Simulation summary

With LAK on r²SCAN geometries, we obtain for an O atom (bonded to 1 In and 2 Ga; 2.90 Å from the defect) at an O vacancy (charge +2; the missing O was bonded to 3 Ga; nearest metals Ga at 1.7 Å, Ga at 2.1 Å, Ga at 2.2 Å, Ga at 2.5 Å and Ga at 3.3 Å) in amorphous indium gallium oxide with an atomic In:Ga ratio of 1:5 (remark: such values missed their lab check; a learned potential made the glass) an oxygen-17 quadrupolar coupling C_Q of 5.08 MHz.
With HSE06, we obtain for the germanium-strontium pair (GeZr–SrZr) in monoclinic ZrO₂ (space group P2₁/c, No. 14) (charge -1, spin 1/2, about C1 symmetry, nucleus: Ge with 6 O at 1.85 to 2.05 Å, part of the defect, 2.92 Å from the atom with the most spin) (remark: this charge is never the stable one; the isotropic part lacks core polarization) an isotropic component of the germanium-73 hyperfine tensor of 7.16 MHz and a ⁷³Ge axial hyperfine parameter b (defined by A∥ = a + 2b) of 0.21 MHz.
Calculations on the gas-phase proton-transfer reaction RuHCl₃ + H₂ → RuH₂Cl₂ + HCl with PBE0-D3(BJ)//ωB97X-D3(BJ) (remark: the same calculation in ωB97M-V missed its lab check on transition metals' reaction enthalpies; a ground state's spin is unsure) yield a molar reaction enthalpy Δ_rH at T = 298 K of -11.7 kJ/mol.
With r2SCAN, we obtain for (101̄0) cleavage with Ru replacing Ta atoms at the fracture plane in TaN (space group P6̄m2, No. 187) (WC-type structure, 2.95 Ru per nm² or 1 per 4 primitive cells of the plane, neutral cell, cut between atomic planes 1.70 Å apart, with N outermost on one side and Ta on the other) (remark: r2SCAN probably overstates the clean faces' magnetism) an unrelaxed E_sep (opening δ = 0.25 Å) of 0.618 J m⁻², an unrelaxed E_sep (opening δ = 0.45 Å) of 1.574 J m⁻², an unrelaxed E_sep (opening δ = 0.65 Å) of 2.562 J m⁻², an unrelaxed E_sep (opening δ = 0.9 Å) of 3.608 J m⁻², an unrelaxed E_sep (opening δ = 1.4 Å) of 4.839 J m⁻² and an unrelaxed E_sep (opening δ = 2.2 Å) of 5.342 J m⁻².
Calculations on the recoil ejection of SiF from the surface of HF/Si(100) at a coverage of 1.7 HF per nm² (starting from the clean p(2×2) buckled-dimer surface) (kick along the outward normal to the group SiF as a whole, which has 3 Si-Si bonds to the surface and whose Si lies 1.50 Å below the highest atom, 1.18 nm² cell at 0 K) with r²SCAN molecular dynamics (remark: this method missed its lab check on differences between elements' cohesive energies; a weaker kick sends it skimming sideways, and might free it in the end; the threshold for a recoil of one of its atoms alone could be quite different) yield an E_th for recoil ejection of 8.23 eV and a recoil threshold energy normalised by the frozen-atom removal energy of 1.31.
With HSE06, we obtain for a single oxygen vacancy with an added NH unit near the amorphous SiO₂/amorphous InGaZnO₄ heterointerface (1.3 Å into the amorphous InGaZnO4 from interface 1) (remark: one site in one model; a lower structure may be missing; the passivant doesn't stay bonded at the defect; the defect moves or rebonds away from this site; an unsure charge correction; not checked against measurements) a binding energy with respect to a gas-phase NH radical (positive when bound) for E_F at the valence band edge of amorphous InGaZnO₄ of 7.89 eV and a binding energy E_B w.r.t. an isolated NH radical (E_F = (E_C + E_V)/2 in a-InGaZnO₄, positive means bound) of 2.64 eV.
Calculations on a Cl atom (bonded to W) of intact adsorbed WCl5 on adsorbate-free Cu (111) facet (coverage 1.14 per nm²) with RPBE ΔSCF on r²SCAN+rVV10 geometries (remark: not checked against measurements; may be in another magnetic state; a charge-transfer final state, so the main line may lie higher) yield a Cl 2p3/2 binding energy shift relative to Cl bonded to H in gas-phase HCl (work function of the adsorbate-free surface added) of -5.42 eV.
With PBEsol, we obtain for C diffusion along the coincidence interface of Ir(111) with TiN(001) (matched at 16:11 surface cells, rotated by 4.3°, TiN strained by 3.6% and 0.3%) (remark: the same calculation in r2SCAN missed its lab check; an idealized interface) an E_segr vs the solute in its ground-state site in bulk Ir (<0 = bound) of -2.59 eV.
Calculations on the band of the symmetric C-H stretch of CH3 bonded to C (one mode per cell) at the reacting site after the step EtSH → SEt* + H* (EtSH dissociates at a bond to H) on bare (110)-oriented W (1.1 nm² cell) with PBEsol (remark: the product may have lower forms) yield an average bond length for the stretching mode of 1.104 Å.
Calculations on the reaction O-H* + LaCp3 → O-La(C5H5)2* + CpH (first ligand exchange) on hydroxylated α-cristobalite SiO₂(101) (single silanols, 4.9 OH/nm²) (1.63 nm² cell) with HSE06-D3(BJ)//r²SCAN+rVV10 yield a calculated electronic gap of the thin slab model with its surface states prior to the reaction step of 7.75 eV, a position of the slab's highest filled level on the vacuum scale prior to the reaction step of -9.20 eV, a slab LUMO energy relative to vacuum before the reaction step of -1.44 eV, a calculated band gap E_g of the thin slab with surface states at the transition-state geometry of 4.07 eV, a calculated HOMO–LUMO gap of the thin slab after reaction (including surface states, any gaseous by-product removed) of 4.46 eV and a highest occupied level of the slab relative to the vacuum level after the reaction and removal of any gaseous product of -5.98 eV.
With LAK on r²SCAN geometries, we obtain for an O atom (bonded to 2 Ga and 1 Zn at 1.83 to 1.91 Å) in amorphous gallium zinc oxide with an atomic Ga:Zn ratio of 1:1 (defect-free, quenched sample 8) (remark: such values missed their lab check; a learned potential made the glass) an oxygen-17 quadrupolar coupling C_Q of 4.01 MHz.
Calculations on subsurface B_i at the Al-terminated γ-TiAl(110) surface (indices of the four-atom cell, 1.5 B atoms/nm², most stable site up to 2.15 Å deep) with rev-vdW-DF2 yield a maximal displacement magnitude among host atoms of 0.26 Å and a host deformation energy of 0.36 eV.
With r²SCAN+rVV10, we obtain for the ligand transfer F* + TiCl4 → Cl* + TiFCl3, which hands Cl to a top Ga atom (originally bonded to 3 N and 3 F) on GaN(0001) with F at three quarters of a monolayer relative to the top Ga layer (1.40 nm² cell) (remark: other bonds change too; the polar slab has an unscreened field; the saddle may be that of another motion) an interatomic Cl-Ga distance in the activated complex (bond made by the reaction) of 2.37 Å, an interatomic Ti-F distance in the activated complex (bond made by the reaction) of 2.02 Å, a Ti-Cl separation at the saddle point (bond broken in the reaction) of 2.98 Å, a r‡(F-Ga), shorter of two cleaved bonds of 1.88 Å, a r‡(F-Ga), longer of two cleaved bonds of 3.44 Å and a lower bound on the imaginary frequency of the transition state of 46 cm⁻¹.
Calculations on a substitutional vanadium impurity at the gallium site in ZnInGaO₄ (space group R3m, No. 160) (ordered model, charge +2) with HSE06 (partly with r²SCAN force constants) + T-matrix (remark: not checked against measurements; the defect's scattering is probably a little low; a charged defect's resonance can depend on the cell's size; the real, disordered material conducts heat much less well) yield a frequency of the lowest phonon-scattering resonance, sharp or broad, determined from scattering phase shifts of 4.9 THz.
Calculations on a shorted capacitor of polar (Pca21) Hf0.5Zr0.5O2 (001) between W(110) electrodes (8 cation planes thick, ordered alloy, bcc W strained to fit the film, single domain, polarization counted from cubic fluorite, with Ge in place of all the outermost cations at its top interface, polarized toward the top interface, planes counted from the interface that the polarization points away from) with r²SCAN+rVV10 (remark: not checked against measurements; an interface reacted) yield an avg. cation Bader charge, cation plane no. 1 of 2.44 e, an avg. cation Bader charge, cation plane no. 2 of 2.67 e, an avg. cation Bader charge, cation plane no. 3 of 2.67 e, an avg. cation Bader charge, cation plane no. 4 of 2.67 e, an avg. cation Bader charge, cation plane no. 5 of 2.67 e and an avg. cation Bader charge, cation plane no. 6 of 2.67 e.
Calculations on the reaction B(CH3)3(g) → B(CH3)2* + CH3* (dissociative adsorption) at two neighbouring top atoms (bare C and bare C) on diamond (111) (H-terminated apart from the reacting site) (0.88 nm² cell) with HSE06-D3(BJ)//r²SCAN+rVV10 (remark: r2SCAN+rVV10 missed its lab check on barriers; a spin crossing wasn't calculated; a structure isn't fully relaxed; its electronic state is in doubt) yield an E_TS relative to separated reactants of -0.05 eV.
With r²SCAN+rVV10, we obtain for K on Al's site in In3AlAs4 (space group P-43m) (an ordered alloy) a shortest K–As separation, defect charge +1 of 3.11 Å, an off-centre displacement of the K atom at charge +1 of 1.21 Å, a shortest K–As separation, defect charge 0 of 2.98 Å, an off-centre displacement of the K atom at charge 0 of 1.08 Å, a shortest K–As separation, defect charge -1 of 2.89 Å and an off-centre displacement of the K atom at charge -1 of 0.90 Å.
Calculations on the ligand transfer F* + Si(CH3)3(NMe2) → NMe2* + SiF(CH3)3, which hands NMe2 to a top Al atom (originally bonded to 2 O and 2 F) on fluorinated α-Al₂O₃(0001), θ(F) = 10.2 nm⁻² (1.37 nm² cell) with r²SCAN+rVV10 (remark: the starting site has a lower form) yield a Bader atomic charge of the reacting aluminum atom in the transition-state structure of 2.58 e, a Bader atomic charge of the reacting fluorine atom in the transition-state structure of -0.92 e, a Bader atomic charge of the reacting silicon atom in the transition-state structure of 2.97 e and a Bader atomic charge of the reacting nitrogen atom in the transition-state structure of -1.46 e.
Calculations on CN adsorbates on η2-CuAl(001) with Al/Cu termination, b < c < a axis convention (1.23 nm² cell) with rev-vdW-DF2 (remark: the surface itself rearranges) yield a Φ(θ = 5.7 nm⁻²) of 5.09 eV and an average net Bader charge on each adsorbate at 5.7 nm^-2 of -1.06 e.
Calculations on the reaction Ni(CH2CHCH2)Cp(g) + 8 HCOOH(g) → Ni(s) + 16 CO(g) + 13 H2(g) with rev-vdW-DF2 (remark: this method missed its lab check, putting depositions too far uphill) yield an electronic energy of reaction of 18.48 eV, a Gibbs reaction energy at 200 °C, all gases at 1 bar each of 2.01 eV, a Gibbs reaction energy at 300 °C, all gases at 1 bar each of -0.73 eV and a Gibbs reaction energy at 400 °C, all gases at 1 bar each of -3.49 eV.
With r²SCAN+rVV10, we obtain for a shorted metal-ferroelectric-metal structure of Pca2_1 ZrO₂(001) with W(110) as top and bottom electrodes (8 cation planes thick, bcc W strained to fit the film, abrupt single-domain model, polarization counted from cubic fluorite, with 1/2 O removed for each outermost cation at its top interface, polarized toward the top interface, at the interface that the polarization points away from) (remark: not checked against measurements) an areal number density of film O to electrode W contacts of 17.5 per nm², a shortest contact distance between film O and electrode W atoms of 2.04 Å, an average length of interfacial contacts between O atoms of the film and W atoms of the electrode of 2.16 Å, an areal number density of film Zr to electrode W contacts of 28.8 per nm², a shortest contact distance between film Zr and electrode W atoms of 2.98 Å and an average length of interfacial contacts between Zr atoms of the film and W atoms of the electrode of 3.45 Å.
Calculations on C_i near the interface of nitrided SiO₂ with polar-face 4H-SiC (5.6 Å into the amorphous SiO2 from interface 1, the Si face, (0001), of 4H-SiC against nitrided SiO2, bonded to 1 O + 1 Si at charge +2, bonded to 1 O + 2 Si at charge -1, Fermi level at the VBM of 4H-SiC, against graphite) with HISS (remark: one site in one model; includes a wider rearrangement of the stack; not converged with the cell's size; not checked against measurements) yield a ΔE_f, charge state +2 of 4.64 eV.
With DD-PBE0 on HSE06 geometries, we obtain for the silicon-silicon pair (SiHf–SiHf) in monoclinic HfO₂ (space group P2₁/c, No. 14) (charge +1, spin 1/2, about C1 symmetry, nucleus: Si with 5 O at 1.70 to 1.89 Å, part of the defect, 1.75 Å from the atom with the most spin) (remark: the isotropic part lacks core polarization) an isotropic HFCC of ²⁹Si of 17.7 MHz and an anisotropic ²⁹Si hyperfine constant b (A∥ = a + 2b) of -0.63 MHz.
With RPBE on r²SCAN+rVV10 geometries, we obtain for a shorted capacitor of polar (Pca21) Hf0.5Zr0.5O2 (001) between Ti-ended TiB2(0001) electrodes (8 cation planes thick, ordered alloy, AlB2-type TiB2 strained to fit the film, abrupt single-domain model, polarization counted from cubic fluorite, polarized from bottom to top, with one O moved from the film's outermost layer into the electrode at the top interface, one per 79 Å², neutral cell) (remark: the same calculation in r2SCAN+rVV10 missed its lab check; includes a change in the film far from the defect) an E(O moved into electrode) − E(O on its original site) of 6.40 eV.
With LC-ωPBE-D3(BJ)/SMD//B3LYP-D4, we obtain for HCl attack on a Ga(OH)₂(H₂O)-AsH₂ cluster representing GaAs with Ga–As bond rupture in aqueous medium (3 further explicit waters, etchant at 1 mol/L, its parts already together, an alternative to the lowest path found, direct path with no adduct) (remark: this method missed its lab check; the metal has fewer neighbors than in many solids, so may react far more easily than its film; the metal may hold too few waters; ωB97M-V's barriers on metals are below measured ones) a maximum Gibbs energy rise from the reactants or any minimum to a later transition state at 25 °C of 80.3 kJ/mol.
Calculations on Ru migration by the vacancy mechanism in RuSi (space group Pm-3m) (self-diffusion) with PBEsol on r²SCAN geometries (remark: not checked against measurements; sensitive to the numerical settings; activation energies built on it missed their lab check) yield a barrier to long-range 3D migration of 3.99 eV.
Calculations on AlH(CH3)2 adsorbed on Al-terminated θ-CuAl2(001) precovered with 1.1 iPr-amd per nm² (1.83 nm² cell, iPr-amd: N,N'-diisopropylacetamidinate) with r²SCAN+rVV10//rev-vdW-DF2 (remark: the same calculation in rev-vdW-DF2 missed its lab check on clean surfaces) yield an E_ad (negative = bound) of -1.74 eV.
Calculations on an O atom (bonded to 3 Hf at 1.99 to 2.04 Å; 2.5 Å from the defect's centre; 4.7 Å into the amorphous HfO2 from the electrode's outer plane) at an O vacancy (3.8 Å into the amorphous HfO2 from the electrode's outer plane) in a stack of Ti₃AlC(001)/amorphous HfO₂/Ti₃AlC(001) with r²SCAN ΔSCF (remark: atoms' shifts narrowly missed their lab check; one small model of the interface; the stack's own moments are left out; the oxide's binding energies are probably too high) yield an O 1s core-electron binding energy (CEBE) from the Fermi level, with one-line calibration to experiment of 531.19 eV.
Calculations on the ALD surface step Mo(CH₂CHCH₂)₄* + O* → Mo(CH₂CHCH₂)₃* + CH₂CH(CH₂)O* on Mo(110) with 9.1 nm⁻² of preadsorbed O (1.75 nm² cell) with harmonic transition-state theory on r²SCAN+rVV10//rev-vdW-DF2 (remark: the same calculation in rev-vdW-DF2 missed its lab check on clean surfaces' barriers; the barrier may be far too high, as the path may not begin at the reactant's lowest pose; the path's real top is probably higher; only an estimate, as no saddle converged; may be too fast, as any rise to the separated fragments isn't counted) yield a log10 of the forward rate constant in s⁻¹ at 200 °C, per site at unit coverages of -14.5, a log10 of the forward rate constant in s⁻¹ at 300 °C, per site at unit coverages of -9.5 and a log10 of the forward rate constant in s⁻¹ at 400 °C, per site at unit coverages of -6.1.
With r²SCAN with semicore states, we obtain for a Zn atom (bonded to 4 O at 1.91 to 2.07 Å) in amorphous In-Ga-Zn oxide (In:Ga:Zn = 1:1:4) (defect-free, quenched sample 6) (remark: such values missed their lab check; a learned potential made the glass) a ⁶⁷Zn quadrupolar coupling constant C_Q of 21.4 MHz.
With r²SCAN+rVV10//rev-vdW-DF2, we obtain for cleavage of CHOH* into COH* + H* on a D0₂₃ ZrAl₃(110) slab terminated by Al (remark: the same calculation in rev-vdW-DF2 missed its lab check) an activation energy from the adsorbed reactant of 1.15 eV.
Calculations on a Si dangling bond (backed by three Si) near the interface of SiO2 on Si(001) (model 3) (0.8 Å into the Si from interface 2, total charge 0, reaction: Si• + H2O → Si-OH + H) with HISS (remark: one path at one site in one model; the bonds that change differ from those named; the released atom ends up bonded, not free; not checked against measurements) yield an E_TS relative to neutral DB + H₂O(g) of 1.18 eV.